First-principles data

cubic RhSi(110) in P2_13, B20 structure, 16.6 Å slab, relaxed in the 1×1 cell, cut between atomic planes 0.44 Å apart, with Si outermost on both sides, for the Si atom 0.56 Å below the outermost atom
functional: r2SCAN meta-GGA
atomic displacement along the outward surface normal from the bulk-truncated position: -0.08 Å
in-plane shift Δr∥ from the bulk lattice site: 0.09 Å
net Bader charge: 0.62 e
d_min(Si-Rh): 2.402 Å

a-GeSe2, one NH3 molecule, at the minimum-energy site of one simulation cell, centre 1.65 Å from the closest atom of the guest-free glass, closest contact N···Ge = 2.00 Å
functional: rev-vdW-DF2 on r2SCAN+rVV10 geometries
remark: not checked against measurements; a learned potential made the glass; bonds of the glass change
energy of solution from the gas phase (negative if energetically favourable): -0.41 eV

gas-phase dissociative ionization e⁻ + Cu(nacnac)(SMe2) → Cu(nacnac)⁺ + Me2S + 2 e⁻, nacnac: N,N'-dimethyl-2,4-pentanediiminato
functional: PBE0-D3(BJ)//ωB97X-D3(BJ)
remark: not checked against measurements
0 K thermochemical threshold energy: 7.64 eV

gas-phase dissociative ionization e⁻ + TiF2(NMe2)2 → TiF2(NMe2) + NMe2⁺ (rearranged) + 2 e⁻
functional: ωB97M-V//ωB97X-D3(BJ)
remark: not checked against measurements
0 K thermochemical threshold energy: 8.77 eV

amorphous oxide of In and Zn in the atomic ratio 5:1, O atom (neighbours In at 2.09 Å (which has 5 O), In at 2.11 Å (6 O), In at 2.17 Å (6 O), In at 2.40 Å (7 O); 3.95 Å from the defect) at interstitial H (charge -1; as H on metal; nearest metals In at 1.8 Å, In at 1.9 Å, Zn at 2.2 Å, Zn at 3.5 Å and In at 3.5 Å)
functional: r2SCAN ΔSCF
remark: not checked against measurements; a learned potential made the glass; usually not the lowest form at this charge; without the cell's charged background, about 0.2 eV higher per unit of positive charge
O 1s core-level binding energy shift relative to the O average in the defect-free film: -0.46 eV

amorphous oxide of In and Zn in the atomic ratio 1:1, O atom (bonded to 2 In and 2 Zn at 1.94 to 2.30 Å), quenched structure 6, no defects
functional: LAK on r2SCAN geometries
remark: such values missed their lab check; a learned potential made the glass
C_Q(¹⁷O): 1.50 MHz

Sn-doped t-Hf0.5Zr0.5O2 (P42/nmc, 6.25% Sn on cation sites), in-plane cell vectors of the polar phase's (111) plane scaled by +2% biaxial strain, own orientation of lowest energy, one special quasi-random Hf15Zr15Sn2O64 cell
functional: GGA-PBEsol
remark: not checked against measurements; the tetragonal cell is distorted, and is tetragonal only on average
tr(ε∞)/3: 5.26

a shorted capacitor of polar (Pca21) Hf0.5Zr0.5O2 (111) between Pt(111) electrodes, 6 cation planes thick, ordered alloy, fcc Pt strained to fit the film, abrupt single-domain model, polarization counted from cubic fluorite, with 1/2 O added for each outermost cation at its top interface, polarized toward the top interface
functional: LDA on r2SCAN+rVV10 geometries
remark: not checked against measurements; an electrode reconstructed; the film became distorted at an interface
through-thickness electric field in the film (positive along P, negative against it): 5.8 MV/cm

F/NH-terminated a-Si3N4 (4.3 F/nm², 4.3 NH/nm²), etch step (*N)2(*NH)SiF + COF2(g) → (*N)2SiF2 + *NH(COF) (COF2 breaking the Si-N back bond (to *NH)), fourfold-coordinated Si, initially 1.59 Å from F and 1.69/1.80/1.84 Å from its N neighbors, 1.69 Å bond dissociates, 1.16 nm² simulation cell
functional: HSE06-D3(BJ)//r2SCAN+rVV10
remark: not checked against measurements; its edge-sharing tetrahedra may be unusually reactive; one patch of a glass that a learned potential made; one site of one small amorphous model; other bonds change too; the path runs on past a lower adduct; the surface is metastable, as it has a lower form
reaction energy from separated reactants to product: 0.86 eV

bulk body-centred tetragonal (P42/mnm) ZnO
functional: PBEsol on r2SCAN+rVV10 geometries
remark: not checked against measurements
E − E_bulk(wurtzite, P63mc): 61.9 meV per cation

diffusion of the pair of substitutional Cl and a vacancy on Si sites along the Σ5 (210)[001] symmetric tilt grain boundary in fluorite NiSi2
functional: GGA-PBEsol
remark: not checked against measurements
E_seg relative to the same defect in bulk NiSi2 (negative = bound): -1.21 eV

Ta2N in P-31m, Rh migration by the vacancy mechanism, on Ta's site, paired with a vacancy of Ta
functional: RPBE on r2SCAN geometries
remark: the same calculation in r2SCAN missed its lab check
activation energy of diffusion at a fixed vacancy concentration: 2.72 eV

aqueous cleavage of the Ge-O bond of Ge(GeH3)3-OGeH3 (a cluster model of germanium's native oxide) by F⁻, 1 M etchant, 3 more waters treated explicitly, associative channel
functional: ωB97M-V/C-PCM//B3LYP-D4
remark: this method missed its lab check; no saddle was found, so a constrained structure stands in for it
ΔG of TS1 for Ge-F bond formation at 25 °C with respect to the separate reactants: 75.8 kJ mol⁻¹
free energy of the second transition state (Ge–O bond breaking) relative to the isolated reactants at 25 °C: 84.1 kJ mol⁻¹

monoclinic BiSbTe3 in P2/m, Ti dopant on a Sb site, ordered phase of the alloy
functional: r2SCAN+rVV10
nearest-neighbour Ti–Te distance, charge state +1: 2.81 Å
off-center displacement of Ti (charge state +1): 0.17 Å
nearest-neighbour Ti–Te distance, charge state 0: 2.86 Å
off-center displacement of Ti (charge state 0): 0.17 Å

crystalline BAs (F-43m) containing 6.25 Si_B impurities per hundred B sites (2.3×10²¹ cm⁻³), neutral dopants in a periodic supercell, undoped r2SCAN lattice parameters, without SOC
functional: TASK on r2SCAN geometries
remark: the same calculation in HSE06 missed its lab check; the Fermi level is uncertain
Fermi energy measured from the top of the valence band: 1.912 eV

near-interface O interstitial in the m-HfO2(001)/a-SiO2 stack, 2.2 Å into the monoclinic HfO2 from interface 1, bonded to 2 Hf + 1 O at charge +2, bonded to 2 Hf + 1 Si at charge -2
functional: HSE06 hybrid DFT
remark: one site in one model; not converged with the cell's size; its depth differs with its charge; this method missed its lab check; includes rebonding
vertical trap level, charge +2 to +1, above the monoclinic HfO2 valence band edge: 3.29 eV
reorganisation energy released in charge state +1 after vertical charge transition from +2: 2.14 eV
mass-weighted structural difference between the equilibrium geometries in charge states +2 and +1: 5.0 amu^½ Å

H adatom on Mo(321) at an ethylbenzene precoverage of 1.8×10¹⁴ cm⁻², 1.67 nm² cell, PhEt: ethylbenzene
functional: RPBE//rev-vdW-DF2
remark: the same calculation in rev-vdW-DF2 missed its lab check on clean surfaces; the clean surface's cell may differ in width
weakening of adsorption relative to the clean surface (positive if weaker): 0.32 eV

bimolecular gas-phase abstraction step Br + AlH(CH3)2 → AlH(CH2)(CH3) + HBr
functional: ωB97M-V//ωB97X-D3(BJ)
heat of reaction ΔH at 298 K: 52.3 kJ mol⁻¹
Gibbs free energy of reaction at 100 °C and 1 bar: 44.3 kJ mol⁻¹
Gibbs free energy of reaction at 200 °C and 1 bar: 41.5 kJ mol⁻¹
Gibbs free energy of reaction at 300 °C and 1 bar: 38.6 kJ mol⁻¹
Gibbs free energy of reaction at 400 °C and 1 bar: 35.5 kJ mol⁻¹

otherwise clean InP(110), reaction C2H5* + H* → C2H6(g) (recombinative desorption) at two bonded surface atoms (In-C2H5 and P-H), 1.47 nm² cell
functional: transition-state theory on RPBE//r2SCAN+rVV10
remark: r2SCAN+rVV10 missed its lab check on barriers; a higher saddle may lie on the way
decadic logarithm of the kinetic constant for passing over the barrier, k in s⁻¹, at 400 °C: 0.8
decadic logarithm of the kinetic constant for passing over the barrier, k in s⁻¹, at 550 °C: 3.0
decadic logarithm of the kinetic constant for passing over the barrier, k in s⁻¹, at 700 °C: 4.6

amorphous In-Zn oxide (In:Zn = 2:1), Zn atom (bonded to 4 O; 3.84 Å from the defect) at an O vacancy with one H 2.8 Å away (charge -1; as H on metal; the missing O was bonded to 3 In; the metals nearest to the vacant site are In at 1.4 Å, Zn at 2.0 Å, Zn at 2.4 Å, In at 2.5 Å and Zn at 3.2 Å)
functional: r2SCAN meta-GGA
remark: such values missed their lab check; a learned potential made the glass; the structure isn't a minimum in HSE06; it may ionize in a larger cell; metals trap two of the electrons, and in HSE06 such forms are almost never as stable as charge +1
C_Q(⁶⁷Zn): 17.8 MHz
EFG tensor asymmetry: 0.62

HI* on Rh(111) at an EtCp precoverage of 1.9 nm⁻², supercell area of 1.57 nm²
functional: RPBE//rev-vdW-DF2
remark: the same calculation in rev-vdW-DF2 missed its lab check on clean surfaces; an adsorbed state may be short-lived; the clean surface was searched harder than the layer; the clean surface's cell may differ in width
weakening of adsorption relative to the clean surface (positive if weaker): 0.33 eV

germanium–germanium bond cleavage of Ge(OGeH3)(GeH3)2–GeH3 by HF2⁻ in water, modelling germanium under its native oxide, 3 extra explicit H2O, [etchant] = 1 M, direct route, no adduct
functional: r2SCAN-D4/SMD//B3LYP-D4
remark: this method missed its lab check
free energy of the pre-reaction complex with respect to the isolated reactants at 25 °C: 20.4 kJ mol⁻¹
free energy of activation for step 1 (Ge-Ge bond rupture with Ge-F bond formation) relative to the separate reactants at 25 °C: 119.2 kJ mol⁻¹
Gibbs free energy change from the separated reactants to the bond-cleaved intermediate bearing a new group on the central atom at 25 °C: 107.9 kJ mol⁻¹
ΔG(separated reactants → TS2) at 25 °C (H transfer): 113.7 kJ mol⁻¹
free energy of the product complex with respect to the isolated reactants at 25 °C: 17.7 kJ mol⁻¹

GaN, layered hexagonal, buckling suppressed by constraint, cation-site dopants Ca (16.7%) and Hf (16.7%), on a wurtzite-phase (0001) template at +2% epitaxial strain, single quasirandom Ga32Ca8Hf8N48 supercell
functional: r2SCAN+rVV10
remark: not checked against measurements
unit-cell parameter a: 3.415 Å
c-axis length: 4.819 Å

V_O + H near the interface of a-ZrO2 on a-Al2O3, d_int = 5.4 Å (in a-ZrO2, from interface #1)
functional: HSE06 hybrid DFT
remark: one site in one model; the passivant doesn't stay bonded at the defect; includes a wider rearrangement of the stack; this method missed its lab check
(+3/+1) charge transition level above the VBM of amorphous ZrO2: 3.13 eV